First-principles data

* amorphous Ga-Zn oxide (Ga:Zn = 1:2), O atom (bonded to 1 Ga and 3 Zn; 3.32 Å from the defect) at interstitial H (charge -1; as a hydroxyl; nearest metals Zn at 2.4 Å, Zn at 2.5 Å, Ga at 2.6 Å, Zn at 2.7 Å and Ga at 3.2 Å): HSE06 on r²SCAN geometries (remark: such values missed their lab check; a learned potential made the glass; the structure isn't a minimum in HSE06; metals trap two of the electrons, and in HSE06 such forms are almost never as stable as charge +1; includes a lasting rearrangement of the glass) ¹⁷O quadrupole coupling constant (C_Q) -2.92 MHz
* amorphous Ga₂O₃, O atom (bonded to 3 Ga; 2.52 Å from the defect) at an O vacancy with one H 3.0 Å away (charge -1; as H on metal; the missing O was bonded to 3 Ga; the metals nearest to the vacant site are Ga at 1.0 Å, Ga at 1.8 Å, Ga at 2.5 Å, Ga at 3.0 Å and Ga at 3.2 Å): LAK on r²SCAN geometries (remark: such values missed their lab check; a learned potential made the glass; metals trap two of the electrons; includes a lasting rearrangement of the glass) ¹⁷O quadrupole coupling constant (C_Q) 3.05 MHz
* amorphous In-Ga-Zn oxide (In:Ga:Zn = 1:3:6), O atom (bonded to 4 Zn; 3.16 Å from the defect) at an O vacancy holding one H (charge -1; as H on metal; the missing O was bonded to 1 Ga and 2 Zn; nearest metals Ga at 1.8 Å, Zn at 1.9 Å, Zn at 2.5 Å, Ga at 2.9 Å and Zn at 3.4 Å): HSE06 on r²SCAN geometries (remark: such values missed their lab check; a learned potential made the glass; it may ionize in a larger cell; metals trap two of the electrons, and in HSE06 such forms are almost never as stable as charge +1; the sign means little, as η is near 1) ¹⁷O quadrupole coupling constant (C_Q) 1.50 MHz
* amorphous Ga-Zn oxide (Ga:Zn = 1:1), O atom (bonded to 1 Ga and 2 Zn; to 1 Ga and 3 Zn without the defect; 1.78 Å from the defect) at interstitial H (charge -1; as a hydroxyl; nearest metals Zn at 2.4 Å, Ga at 2.5 Å, Ga at 2.6 Å, Zn at 2.6 Å and Ga at 2.9 Å): HSE06 on r²SCAN geometries (remark: such values missed their lab check; a learned potential made the glass; metals trap two of the electrons) ¹⁷O quadrupole coupling constant (C_Q) -2.86 MHz
* a-In–Ga–Zn–O with cation ratio In:Ga:Zn = 3:1:1, O atom (bonded to 1 In and 2 Ga; 3.29 Å from the defect) at an O vacancy holding two H (charge 0; as two H on metals; the missing O was bonded to 2 In and 1 Ga; nearest metals In at 1.8 Å, Ga at 2.0 Å, In at 2.9 Å, Zn at 3.1 Å and In at 3.3 Å): LAK on r²SCAN geometries (remark: such values missed their lab check; a learned potential made the glass; includes a lasting rearrangement of the glass) ¹⁷O quadrupole coupling constant (C_Q) 4.44 MHz
* a-In–Ga–Zn–O with cation ratio In:Ga:Zn = 2:3:1, O atom (bonded to 4 In at 2.07 to 2.30 Å), defect-free, melt-quenched sample 4: HSE06 on r²SCAN geometries (remark: such values missed their lab check; a learned potential made the glass) ¹⁷O quadrupole coupling constant (C_Q) -3.55 MHz
* a-In–Ga–Zn–O with cation ratio In:Ga:Zn = 2:1:3, O atom (bonded to 1 Ga and 2 Zn at 1.79 to 1.94 Å), defect-free, melt-quenched sample 4: HSE06 on r²SCAN geometries (remark: such values missed their lab check; a learned potential made the glass) ¹⁷O quadrupole coupling constant (C_Q) 4.79 MHz
* a-In–Ga–Zn–O with cation ratio In:Ga:Zn = 1:1:2, O atom (bonded to 2 Ga and 2 Zn at 1.96 to 2.07 Å), defect-free, melt-quenched sample 7: HSE06 on r²SCAN geometries (remark: such values missed their lab check; a learned potential made the glass) ¹⁷O quadrupole coupling constant (C_Q) 3.49 MHz
* amorphous In-Zn oxide (In:Zn = 1:5), O atom (bonded to 2 In and 2 Zn; 3.80 Å from the defect) at interstitial H (charge +1; as a hydroxyl; nearest metals In at 2.5 Å, Zn at 2.5 Å, Zn at 2.6 Å, Zn at 2.8 Å and Zn at 2.8 Å): r2SCAN meta-GGA (remark: such values missed their lab check; a learned potential made the glass; includes a lasting rearrangement of the glass) ¹⁷O quadrupole coupling constant (C_Q) 2.70 MHz, electric-field-gradient (EFG) asymmetry η 0.30
* a-In–Ga–Zn–O with cation ratio In:Ga:Zn = 1:2:1, O atom (neighbours Ga at 1.85 Å (which has 4 O), In at 2.12 Å (5 O), In at 2.12 Å (4 O); 3.14 Å from the defect) at an O vacancy holding one H (charge +1; as H on metal; the missing O was bonded to 2 In and 1 Ga; nearest metals Ga at 1.9 Å, In at 2.3 Å, In at 2.3 Å, Zn at 3.0 Å and In at 3.7 Å): HSE06 on r²SCAN geometries (remark: such values missed their lab check; a learned potential made the glass) ¹⁷O quadrupole coupling constant (C_Q) 6.55 MHz, electric-field-gradient (EFG) asymmetry η 0.11
* amorphous Ga-Zn-O with Ga:Zn = 5:1, O atom (bonded to 3 Ga; 3.35 Å from the defect) at an O vacancy holding two H (charge +2; as one H on metal and a hydroxyl; the missing O was bonded to 2 Ga and 1 Zn; nearest metals Ga at 1.8 Å, Ga at 2.1 Å, Zn at 2.5 Å, Ga at 2.9 Å and Ga at 3.1 Å): LAK on r²SCAN geometries (remark: such values missed their lab check; a learned potential made the glass) ¹⁷O quadrupole coupling constant (C_Q) 4.21 MHz
* a-In–Ga–Zn–O with cation ratio In:Ga:Zn = 1:4:1, O atom (bonded to 1 In, 1 Ga and 1 Zn at 1.86 to 2.05 Å), defect-free, melt-quenched sample 7: HSE06 on r²SCAN geometries (remark: such values missed their lab check; a learned potential made the glass) ¹⁷O quadrupole coupling constant (C_Q) 5.37 MHz
* a-In–Ga–Zn–O with cation ratio In:Ga:Zn = 3:2:1, O atom (bonded to 2 In and 1 Ga; 2.90 Å from the defect) at an O vacancy (charge 0; the missing O was bonded to 1 In, 1 Ga and 2 Zn; nearest metals Ga at 1.7 Å, Zn at 2.0 Å, In at 2.4 Å, Zn at 2.5 Å and Ga at 3.2 Å): LAK on r²SCAN geometries (remark: such values missed their lab check; a learned potential made the glass) ¹⁷O quadrupole coupling constant (C_Q) 4.71 MHz
* amorphous In-Zn oxide (In:Zn = 2:1), O atom (bonded to 3 In and 1 Zn; 3.41 Å from the defect) at an O vacancy holding two H (charge 0; as two H on metals; the missing O was bonded to 1 In and 2 Zn; nearest metals Zn at 2.0 Å, In at 2.1 Å, Zn at 2.3 Å, In at 3.4 Å and In at 3.4 Å): r2SCAN meta-GGA (remark: such values missed their lab check; a learned potential made the glass) ¹⁷O quadrupole coupling constant (C_Q) 3.18 MHz, electric-field-gradient (EFG) asymmetry η 0.81
* amorphous Ga-Zn-O with Ga:Zn = 2:1, O atom (bonded to 2 Ga; 3.61 Å from the defect) at interstitial H (charge -1; as H on metal; nearest metals Zn at 1.6 Å, Ga at 1.8 Å, Ga at 2.9 Å, Zn at 3.1 Å and Zn at 3.2 Å): LAK on r²SCAN geometries (remark: such values missed their lab check; a learned potential made the glass; usually not the lowest form at this charge) ¹⁷O quadrupole coupling constant (C_Q) -6.38 MHz
* amorphous In-Zn oxide (In:Zn = 5:1), O atom (bonded to 3 In at 2.09 to 2.14 Å), defect-free, quenched sample 5: HSE06 on r²SCAN geometries (remark: such values missed their lab check; a learned potential made the glass) ¹⁷O quadrupole coupling constant (C_Q) 4.96 MHz
* amorphous Ga-Zn-O with Ga:Zn = 1:5, O atom (bonded to 4 Zn; 3.16 Å from the defect) at an O vacancy (charge 0; the missing O was bonded to 5 Zn; nearest metals Zn at 1.9 Å, Zn at 2.0 Å, Zn at 2.1 Å, Zn at 2.4 Å and Zn at 2.6 Å): HSE06 on r²SCAN geometries (remark: such values missed their lab check; a learned potential made the glass) ¹⁷O quadrupole coupling constant (C_Q) -2.98 MHz
* a-In–Ga–Zn–O with cation ratio In:Ga:Zn = 2:1:1, O atom (bonded to 3 In and 1 Ga; 3.16 Å from the defect) at an O vacancy holding two H (charge 0; as two H on metals; the missing O was bonded to 3 In; nearest metals In at 1.9 Å, In at 2.1 Å, In at 2.3 Å, In at 3.1 Å and Ga at 3.4 Å): r2SCAN meta-GGA (remark: such values missed their lab check; a learned potential made the glass) ¹⁷O quadrupole coupling constant (C_Q) -2.34 MHz, electric-field-gradient (EFG) asymmetry η 0.74
* amorphous In-Ga-O with In:Ga = 2:1, O atom (neighbours Ga at 1.85 Å (which has 4 O), In at 2.19 Å (5 O), In at 2.20 Å (6 O), In at 2.39 Å (6 O); 2.52 Å from the defect) at an O vacancy (charge +2; the missing O was bonded to 3 In; nearest metals In at 1.8 Å, In at 2.1 Å, In at 2.5 Å, In at 3.3 Å and Ga at 3.3 Å): LAK on r²SCAN geometries (remark: such values missed their lab check; a learned potential made the glass; includes a lasting rearrangement of the glass; the sign means little, as η is near 1) ¹⁷O quadrupole coupling constant (C_Q) -2.58 MHz, electric-field-gradient (EFG) asymmetry η 0.93
* amorphous InGaZnO4 (cooled at 270 K/ps), O atom (bonded to 1 In and 2 Ga; 3.46 Å from the defect) at interstitial H (charge +1; as a hydroxyl; nearest metals Zn at 2.3 Å, Zn at 2.5 Å, Ga at 2.7 Å, Ga at 3.0 Å and In at 3.0 Å): r2SCAN meta-GGA (remark: such values missed their lab check; a learned potential made the glass) ¹⁷O quadrupole coupling constant (C_Q) 4.98 MHz, electric-field-gradient (EFG) asymmetry η 0.25
* a-In–Ga–Zn–O with cation ratio In:Ga:Zn = 4:1:1, O atom (bonded to 3 In and 1 Zn; 2.77 Å from the defect) at an O vacancy holding one H (charge +1; as H on metal; the missing O was bonded to 2 In, 1 Ga and 1 Zn; nearest metals Ga at 1.6 Å, Zn at 2.1 Å, In at 2.4 Å, In at 2.5 Å and Ga at 3.2 Å): HSE06 on r²SCAN geometries (remark: such values missed their lab check; a learned potential made the glass) ¹⁷O quadrupole coupling constant (C_Q) 3.95 MHz
* amorphous In-Zn-O with In:Zn = 1:2, O atom (of a hydroxyl; neighbours In at 2.18 Å (which has 6 O), In at 2.19 Å (6 O); H at 0.967 Å; 0.97 Å from the defect) at an O vacancy holding two H (charge +2; as one H on metal and a hydroxyl; the missing O was bonded to 2 In and 2 Zn; nearest metals Zn at 1.9 Å, In at 2.4 Å, Zn at 2.7 Å, In at 2.7 Å and Zn at 3.1 Å): r2SCAN meta-GGA (remark: such values missed their lab check; a learned potential made the glass) ¹⁷O quadrupole coupling constant (C_Q) -6.52 MHz, electric-field-gradient (EFG) asymmetry η 0.66
* amorphous In-Ga-O with In:Ga = 1:1, O atom (bonded to 1 In and 2 Ga; 2.65 Å from the defect) at an O vacancy holding one H (charge +1; as H on metal; the missing O was bonded to 3 In and 1 Ga; nearest metals Ga at 1.9 Å, In at 2.3 Å, In at 2.6 Å, In at 2.7 Å and Ga at 3.6 Å): r2SCAN meta-GGA (remark: such values missed their lab check; a learned potential made the glass) ¹⁷O quadrupole coupling constant (C_Q) 4.94 MHz, electric-field-gradient (EFG) asymmetry η 0.10
* amorphous In-Ga-O with In:Ga = 1:5, O atom (bonded to 3 Ga; 2.38 Å from the defect) at an O vacancy holding two H (charge 0; as two H on metals; the missing O was bonded to 3 Ga; nearest metals Ga at 1.9 Å, Ga at 1.9 Å, Ga at 2.1 Å, Ga at 3.1 Å and Ga at 3.6 Å): HSE06 on r²SCAN geometries (remark: such values missed their lab check; a learned potential made the glass) ¹⁷O quadrupole coupling constant (C_Q) 6.21 MHz